Computed values

According to r2SCAN meta-GGA, RuCu [P-6m2] has a density of states within about 0.2 eV of the Fermi level of 1.190 states/eV per atom and a mean Fermi velocity of 3.773 10⁵ m/s.

According to TPSS, CaGe2Ru2 [I4/mmm] has a density of states within about 0.2 eV of the Fermi level of 0.474 states/eV per atom.

At the r2SCAN meta-GGA level, C2NbW [P-6m2] shows a density of states within about 0.2 eV of the Fermi level of 0.428 states/eV per atom.

According to WC, Al3Pt [Pm-3n] has a density of states within about 0.2 eV of the Fermi level of 0.319 states/eV per atom.

According to WC, hexagonal ReB2 [P63/mmc] (-0.5% uniaxial strain along [0001]) has a density of states within about 0.2 eV of the Fermi level of 0.207 states/eV per atom.

According to DFT (PBE), Nb2CSi [P-6m2] (on the lattice of W2CSi) has a density of states within about 0.2 eV of the Fermi level of 0.539 states/eV per atom and a mean Fermi velocity of 2.846 10⁵ m/s.

According to DFT (PBEsol), hcp Ag [P63/mmc] (started as hcp) has a density of states within about 0.2 eV of the Fermi level of 0.290 states/eV per atom, a mean Fermi velocity of 12.89 10⁵ m/s, a shear modulus (Hill average) of 35.43 GPa, a Young's modulus (Hill average) of 96.53 GPa, an energy relative to the fcc structure of 4.09 meV/atom and a Poisson's ratio (Hill average) of 0.362. In the lab, Ag (Fm-3m) shows a Young's modulus of 83 GPa (polycrystal, annealed, commercial purity) and a Poisson's ratio of 0.364 (296 K, annealed, >99.9% purity). In the lab, Ag (fcc, Fm-3m) shows a shear modulus of 30 GPa.

At the optB88-vdW level, NbW [Pm-3m] shows a density of states within about 0.2 eV of the Fermi level of 0.560 states/eV per atom, a Drude plasma energy (mean over directions) of 8.438 eV and a resistivity times mean free path, ρλ (mean over directions) of 6.523 10⁻¹⁶ Ω m².

According to r2SCAN meta-GGA, ZrWAlC [P-6m2] has a density of states within about 0.2 eV of the Fermi level of 0.552 states/eV per atom.

At the DFT (PBE) level, alpha′-Ag3In (remark: doubtful) shows a density of states within about 0.2 eV of the Fermi level of 0.315 states/eV per atom.

At the r2SCAN meta-GGA level, AlB2-type B2Sc [P6/mmm] shows a density of states within about 0.2 eV of the Fermi level of 0.281 states/eV per atom, a mean Fermi velocity of 6.309 10⁵ m/s, a Drude plasma energy (mean over directions) of 5.569 eV, a Drude plasma energy (in the basal plane) of 5.698 eV, a Drude plasma energy (along c) of 5.303 eV and a resistivity times mean free path, ρλ (mean over directions) of 10.62 10⁻¹⁶ Ω m².

At the DFT-LDA level, Ba2MgS6W [Fm-3m] shows a density of states within about 0.2 eV of the Fermi level of 0.278 states/eV per atom.